According to r²SCAN+rVV10, Mo(CO)6 adsorbed on a full inhibitor layer of hexanethiol (bound by HexSH → C6H13* + S* + ½ H2; 2.6 per nm²), less one molecule per cell, on bare Mo(110) (1.54 nm² cell) (remark: the adsorbed molecule has taken so much charge that it has all but reacted) has a closest approach of the molecule's C to any surface Mo atom of 2.07 angstrom, a height of the precursor Mo atom above the topmost heavy atom of the undisturbed layer of -3.9 angstrom and an adsorbate net charge from Bader analysis of -3.22 e.